DFT results

Crystal, Space group, Functional, Single-crystal elastic constant C33 [GPa], Single-crystal elastic constant C44 [GPa], ν_VRH, Isotropic aggregate VP [km/s], Transverse wave speed cT in a polycrystalline solid [km/s], Elastic-constant Debye temperature TD [K]
PbGe3, "P-6m2, no. 187", PBE, 92.13, 21.53, 0.269, 3.552, 1.997, 216.3